First-principles data

Crystal & Space group & System & Method & Remark & Electron affinity [eV] & measured \\
\hline
orthorhombic IrSbS & #31 & (110) surface, film 12.1 angstroms in thickness & LAK & - & 4.46 & - \\
monoclinic AgCuI2 & #11 & two-dimensional structure, layer count 1 & revPBE+D3 & - & 2.82 & - \\
trigonal ordered Ga0.5Al0.5N & #156 & (11-20) surface, film 7.9 angstroms in thickness & HSE06@PBE & - & 3.15 & - \\
rhombohedral Al4C3 & R-3m & (11-20) surface, 8.4 Å film & HSE06 & - & 3.55 & - \\
monoclinic BeHgZnTe3 & #8 & (010) surface, film 8.5 angstroms in thickness & r²SCAN & - & 3.47 & - \\
rhombohedral ordered Sn0.5Ge0.5 & #166 & (0001) surface, H-terminated 14.1 Å slab & PBE+D3(BJ) & - & 4.48 & - \\
trigonal lutetium(III) oxide & #164 & (0001) surface, film 16.9 angstroms in thickness & PBE+D3 & - & 2.50 & Lu2O3 (Ia-3): electron affinity 2 eV \\
orthorhombic ordered Sn0.5Ge0.5S & #26 & two-dimensional structure, 3 ML & rev-vdW-DF2 & doubtful & 3.38 & - \\